## isolated system of one neutral copper atom and one neutral lanthanum atom, lowest electronic state found, head-on collision, vs. center-of-mass energy
scalar-relativistic PBE0 results
remark: not checked against measurements
closest-approach distance at 1 eV: 1.917 Å
closest-approach distance at 3 eV: 1.788 Å
closest-approach distance at 10 eV: 1.578 Å
closest-approach distance at 30 eV: 1.350 Å
closest-approach distance at 100 eV: 1.088 Å
closest-approach distance at 300 eV: 0.868 Å

## underdense amorphous InGaZnO4 of density 5.53 g/cm³, Zn atom (bonded to 4 O; 2.91 Å from the defect) at interstitial H (charge -1; as H on metal; nearest metals Zn at 1.6 Å, Zn at 1.7 Å, Zn at 2.9 Å, Zn at 3.1 Å and In at 3.3 Å)
HSE06 on r2SCAN geometries results
remark: such values missed their lab check; a learned potential made the glass; usually not the lowest form at this charge
⁶⁷Zn quadrupolar coupling constant C_Q: 22.9 MHz

## added zinc atom in amorphous SiO2 with OH/Si = 1/6, q = +2, midgap Fermi level, mean over the most stable site in each supercell
HSE06 on r2SCAN geometries results
remark: not checked against measurements; the glass is a bond-switching model
incorporation energy relative to an isolated Zn atom: 0.21 eV

## isolated system of one neutral chlorine atom and one neutral germanium atom, lowest-energy state found, ratio of the interatomic potential to the unscreened nuclear repulsion
scalar-relativistic r2SCAN results
remark: not checked against measurements
screening function of the repulsive pair potential at 0.2 Å: 0.260
screening function of the repulsive pair potential at 0.25 Å: 0.201
screening function of the repulsive pair potential at 0.3 Å: 0.155
screening function of the repulsive pair potential at 0.35 Å: 0.123
screening function of the repulsive pair potential at 0.4 Å: 0.0996
screening function of the repulsive pair potential at 0.45 Å: 0.0824

## gaseous Re(NH2), name: amidorhenium
ωB97X-D3(BJ) results
zero-point vibrational energy: 0.650 eV

## polar orthorhombic (Pca21) Hf0.5Zr0.5O2 with Mg on 3.12% of the cation sites and compensating vacancies on 1.56% of the O sites, (111) film at +3% biaxial strain, one quasi-random Zr16Hf15MgO63 cell
DFT (PBEsol) results
remark: not checked against measurements
calculated bandgap energy (counting any defect levels): 3.7 eV

## CO elimination from gaseous Mo(C2H4)(CO)4⁺ yielding Mo(C2H4)(CO)3⁺
ωB97M-V//ωB97X-D3(BJ) results
remark: not checked against measurements; far from the other functionals
energy change on dissociation at 0 K: 1.34 eV

## bare Ir(111), C atom (bonded to H and 2 C, and to Ir of the surface; one of 6 alike) of intact adsorbed benzene, coverage 0.98 per nm²
PBEsol ΔSCF on r2SCAN+rVV10 geometries results
remark: not checked against measurements
core-level C 1s binding-energy shift (relative to C bonded to H and 2 C in gaseous C6H6, after adding the adsorbate-free surface's work function): -0.41 eV